DFT results

## (111) cubic Ta7CrFe8Sb8 surface (F-43m)
r2SCAN meta-GGA results
γ_surf: 1.88 J/m2

## Hf2BN (Cmcm), (010) surface
r2SCAN meta-GGA results
γ_surf: 1.72 J/m2